First-principles data

When NbN (I41md) is calculated with HSE, the calculated minimum direct band gap is 1.155 eV.